Calculated properties

CuAg5Sn2 (space group Pm, monoclinic) (-1.5% strain along [001], no Poisson relaxation) was studied in DFT-LDA, where its average DOS within approximately ±0.2 eV of the Fermi level equals 0.267 states/eV per atom.
V2TiSi2C5 (space group P3m1, trigonal) (+1% (0001) biaxial strain) was studied in HSE06 hybrid DFT (remark: doubtful: the average over energy may be far from the value at the Fermi level itself, and can even change the other way), where its average DOS within approximately ±0.2 eV of the Fermi level equals 0.234 states/eV per atom.
Within GAM, Pb5C2Ge3 (space group R3m) is found to have an average DOS within approximately ±0.2 eV of the Fermi level of 0.233 states/eV per atom.
Within DFT-LDA, FePt2Zn (space group P4/mmm, tetragonal) is found to have an average DOS within approximately ±0.2 eV of the Fermi level of 0.490 states/eV per atom, a mean Fermi speed of 5.427 10⁵ m/s, a spin polarisation near the Fermi level of -34.78 %, a largest atomic spin magnetic moment of 2.783 μB and an orbital contribution to the magnetic moment of the most magnetic element of 0.089 μB.
Within DFT (PBEsol), Ti4CoRh (space group P4/mmm, tetragonal) is found to have an average DOS within approximately ±0.2 eV of the Fermi level of 0.692 states/eV per atom, a G_H of 78.57 GPa, a VRH Young's modulus of 204.2 GPa, an elastic stiffness constant C11 of 282.2 GPa, an elastic stiffness constant C12 of 115.7 GPa and an elastic stiffness constant C13 of 122.9 GPa.
Within AM05, Ru4Pd4Ni (space group I4/mmm, tetragonal) ([001] axis strained uniaxially by +2%) is found to have an average DOS within approximately ±0.2 eV of the Fermi level of 1.513 states/eV per atom.
Fe5Tl (space group P4/mmm, tetragonal) was studied in HSE06 hybrid DFT, where its average DOS within approximately ±0.2 eV of the Fermi level equals 0.352 states/eV per atom, its spin polarisation near the Fermi level equals -37.37 % and its largest atomic spin magnetic moment equals 2.955 μB.
V3Cu (space group Pm-3m) (on the lattice of V3Au) was studied in DFT-LDA, where its average DOS within approximately ±0.2 eV of the Fermi level equals 1.777 states/eV per atom and its mean Fermi speed equals 2.148 10⁵ m/s.
Within BEEF-vdW, Eu2PBr (space group R-3m, rhombohedral) ([11-20] axis strained uniaxially by +2%) (remark: doubtful: the average over energy may be far from the value at the Fermi level itself, and can even change the other way) is found to have an average DOS within approximately ±0.2 eV of the Fermi level of 1.808 states/eV per atom.
Within HSEsol, NiCuAl (space group Imma, orthorhombic) (P = 3 GPa) (remark: doubtful: the k-mesh, or the interpolation on it, may be too coarse) is found to have an average DOS within approximately ±0.2 eV of the Fermi level of 0.372 states/eV per atom.
Within PBEsol+SOC, 4H-Ag (space group P63/mmc) (+2% uniaxial strain along [11-20], other dimensions held) is found to have an average DOS within approximately ±0.2 eV of the Fermi level of 0.282 states/eV per atom and a mean Fermi speed of 13.41 10⁵ m/s.
Within r²SCAN+rVV10, L11 PtCu (space group R-3m) (-1.5% uniaxial strain along [11-20], other dimensions held) is found to have an average DOS within approximately ±0.2 eV of the Fermi level of 0.383 states/eV per atom and a mean Fermi speed of 8.182 10⁵ m/s.
layered lithium nickel dioxide was studied in DFT (PBEsol), where its average DOS within approximately ±0.2 eV of the Fermi level equals 0.591 states/eV per atom, its mean Fermi speed equals 1.649 10⁵ m/s, its spin polarisation near the Fermi level equals 99.89 % and its largest atomic spin magnetic moment equals 0.736 μB.
Within PBEsol+SOC, Sr2RhFeSi2 (space group P-4m2, tetragonal) is found to have an average DOS within approximately ±0.2 eV of the Fermi level of 0.741 states/eV per atom.
BeCu2PbTe4 (space group I-4, tetragonal) was studied in SCAN, where its average DOS within approximately ±0.2 eV of the Fermi level equals 0.247 states/eV per atom.
ordered CdS0.5Se0.5 (space group I4_1/amd, tetragonal) was studied in DFT-LDA, where its average DOS within approximately ±0.2 eV of the Fermi level equals 0.285 states/eV per atom.
Within DFT-LDA, Ca2In (space group Cmcm, orthorhombic) (P = 3 GPa) is found to have an average DOS within approximately ±0.2 eV of the Fermi level of 0.761 states/eV per atom.
NbCr2Se5S (space group Cm, monoclinic) was studied in rev-vdW-DF2, where its average DOS within approximately ±0.2 eV of the Fermi level equals 0.467 states/eV per atom, its spin polarisation near the Fermi level equals 28.69 % and its largest atomic spin magnetic moment equals 2.486 μB.
Cs2CaCu2S4 (space group C2/m, monoclinic) was studied in DFT-LDA, where its average DOS within approximately ±0.2 eV of the Fermi level equals 0.738 states/eV per atom.
Sr2CuWO6 (strontium copper tungstate) (space group I4/m, tetragonal) was studied in optB88-vdW, where its average DOS within approximately ±0.2 eV of the Fermi level equals 0.300 states/eV per atom.
Within DFT (PBEsol), ZrNi2In3 (space group P6/mmm, hexagonal) is found to have an average DOS within approximately ±0.2 eV of the Fermi level of 0.509 states/eV per atom.
VB2 (vanadium diboride) (space group R-3m, rhombohedral) was studied in SCAN, where its average DOS within approximately ±0.2 eV of the Fermi level equals 0.185 states/eV per atom.
ScZrBi (space group I4/mmm, tetragonal) was studied in vdW-DF2, where its average DOS within approximately ±0.2 eV of the Fermi level equals 1.324 states/eV per atom.
Within DFT (PBEsol), Si3Ge6C (space group R3m, rhombohedral) ([0001] axis strained uniaxially by -1%) is found to have an average DOS within approximately ±0.2 eV of the Fermi level of 0.072 states/eV per atom, a strain energy of 1.143 meV per atom and a tension-positive uniaxial stress of -1.801 GPa.
Within mBEEF, Nb6AlGa (space group Pm-3) is found to have an average DOS within approximately ±0.2 eV of the Fermi level of 1.335 states/eV per atom.
Ga3AsTe3 (space group R3m) (at 1.5 GPa) was studied in HSE06 hybrid DFT, where its average DOS within approximately ±0.2 eV of the Fermi level equals 0.215 states/eV per atom.
Within r2SCAN meta-GGA, Pb2Te2Se (space group Cmcm, orthorhombic) (remark: doubtful: it relaxed to a cell whose proportions differ from the given one's by over 8%) is found to have an average DOS within approximately ±0.2 eV of the Fermi level of 0.584 states/eV per atom.
Within TM, Sc3S4 (space group C2/m, monoclinic) (-0.75% (010) biaxial strain) is found to have an average DOS within approximately ±0.2 eV of the Fermi level of 0.298 states/eV per atom.
ScHfNi4Al2 (space group P-6m2) was studied in DFT (PBEsol), where its average DOS within approximately ±0.2 eV of the Fermi level equals 0.733 states/eV per atom, its G_H equals 57.90 GPa, its VRH Young's modulus equals 153.7 GPa, its elastic stiffness constant C11 equals 236.7 GPa, its elastic stiffness constant C12 equals 117.6 GPa and its elastic stiffness constant C13 equals 103.2 GPa.
CoIrSi (space group P6_3/mmc, hexagonal) (keeping the CoNiSi lattice) was studied in optB88-vdW, where its average DOS within approximately ±0.2 eV of the Fermi level equals 0.529 states/eV per atom and its largest atomic spin magnetic moment equals 0.000 μB.
PtNb2Te6 (space group C2/m, monoclinic) was studied in r2SCAN meta-GGA, where its average DOS within approximately ±0.2 eV of the Fermi level equals 0.492 states/eV per atom.
Within DFT (PBEsol), WCo5 (space group Amm2, orthorhombic) is found to have an average DOS within approximately ±0.2 eV of the Fermi level of 1.083 states/eV per atom, a spin polarisation near the Fermi level of -21.22 % and a largest atomic spin magnetic moment of 1.418 μB.